ωB97M-V/SMD//B3LYP-D4 with no outer waters predicts that GeF(OH)5²⁻ (aq) (oct., spin mult. 1) has a Wiberg index W_Ge–F of 0.44, a min. Ge–O(hydroxo) Wiberg bond order (WBO) of 0.54 and a largest Ge–hydroxide Wiberg bond order of 0.57.